| compound | symmetry | method | mean electron effective mass [electron masses] |
|---|---|---|---|
| Cd₃Be₂STe₄ | #44 | PBEsol+D3(BJ) | 0.12 |
| Au₄Se₄Br₃Cl | #1 | r2SCAN+D3(BJ) | 0.30 |